Simulation summary

compound  system  method  remark  energy of the initial state relative to the neutral dangling bond alone, H2 in the gas and a hole at the valence edge of GaAs [eV]
As_2O≡Ga• centre near the interface of Al2O3 on Ga-terminated GaAs(001)  0.5 Å into the GaAs from interface 2, the lower cation-terminated (001) face of GaAs against Al2O3, total charge +1, reaction: Ga-H + H in a bond of the channel → bare Ga + H2  DFT-HSE06  one path at one site in one model; the bonds that change differ from those named; the reactants have a lower arrangement; not checked against measurements  -0.28